RPBE on rescaled rev-vdW-DF2 geometries gives Ag at one Si site 5.4 Å deep in the Si-terminated C49-TiSi2(021) slab (axes labelled so that a < c < b) (remark: the same calculation in rev-vdW-DF2 missed its lab check on pure metals; the real surface would probably be partly covered by its own adatoms) a substitution energy (Ag taken from solid Ag, Si returned to solid Si) of 1.68 eV.